Calculated properties

Calculations on Bi2SrO6 (#162) with r2SCAN+rVV10 yield a total magnetic moment per atom of 0.0 μB per atom.
With G0W0 from r2SCAN (with r2SCAN's spin-orbit coupling added), we obtain for Cd6InSb4I3 (R3) a calculated direct bandgap Eg,dir (G0W0 with SOC) of 1.15 eV and a calculated Eg,dir − Eg (G0W0+SOC) of 0.00 eV.
Calculations on Cu2BeGeS4 (I-4) (temperature: 300, mass of: Be, mass: 65.4) with Boltzmann equation in r2SCAN, with Be's mass set to 65.4 yield a coherence fraction κC/(κP + κC) at 300 K from r2SCAN BTE calculations with one element's mass modified of 1.53 %, a four-phonon contribution to the total scattering rate of heat-carrying phonons at 300 K with one element's mass modified (BTE, r2SCAN) of 10.0 %, a phonon MFP at 50% κL accumulation at 300 K from the r2SCAN BTE with the atomic mass of one element modified of 166.6 nm, a κL along a at 300 K (BTE, r2SCAN, one element's mass modified) of 9.86 W/(m·K), a κL along b at 300 K (r2SCAN, phonon BTE, modified mass for one element) of 9.86 W/(m·K) and a phonon thermal conductivity in the c direction at 300 K from the BTE with r2SCAN force constants and one element assigned a different mass of 10.25 W/(m·K).
Calculations on the (20-25) surface of Ti3ON (R-3) with DFT-r2SCAN yield an E_vac − EF of 2.9 eV.
With time-dependent r2SCAN, we obtain for c-boron nitride a TDDFT principal electron energy-loss peak position of 32.5 eV.
With DFT-r2SCAN, we obtain for PtGeO4 (#65) an atomic volume of 10 Å3/atom.
With DFT-r2SCAN, we obtain for SnAlMoNb4Ti (#25) a formation enthalpy of -0.2 eV atom⁻¹.
Calculations on V2Cd2MgO8 (#14) (temperature: 300) with Boltzmann equation in PET-MAD, on a structure that the potential relaxed and DFT didn't yield a MLIP-BTE average phonon linewidth normalized by frequency at 300 K of 10.80 %.
Calculations on Sn4AlGaK2 (#4) (temperature: 900, bands: hse06, carriers: electrons, doping: 19) with r2SCAN's bands fitted to HSE06's (with spin-orbit coupling) yield a bandgap of the input band structure (HSE06 with SOC) of 0.82 eV.
With DFT-r2SCAN, we obtain for Mo3TiN4 (#42) an atomic volume of 10 Å3/atom.
With DFT-r2SCAN, we obtain for the (21-31) facet of iridium trioxide (IrO3) (#167) an E_surf of 1.2 J m-2.
With DFT-PBEsol, we obtain for MnPaC2 (#129) an atomic volume of 11 Å3/atom.